Calculated properties

At the DFT-r2SCAN level, Fe2 Pt1 Rh5 in I4/mmm shows a bulk modulus of 248 GPa.
At the DFT-r2SCAN level, Be13 Gd1 in Fm-3c shows a bulk modulus of 112 GPa.
According to r²SCAN+rVV10, Cd1 Dy2 Te4 in Fd-3m has a bulk modulus of 47 GPa.
At the DFT-r2SCAN level, In4 Mg2 Y3 in C2/m shows a bulk modulus of 60 GPa.